First-principles data

Q: What does r2SCAN+rVV10 give for an isolated Fe atom on a single MoTe₂ layer?
A: The shortest interatomic distance to Te at the equilibrium adsorption site (lowest in energy) is 2.42 Å, the height above the topmost atom of the clean surface at the most stable adsorption site is 0.99 Å, the QTAIM (Bader) charge at the minimum-energy site is 0.32 e and the magnitude of the Hirshfeld atomic spin population N↑ − N↓ of the adatom at the minimum-energy site is 2.46 Bohr magnetons.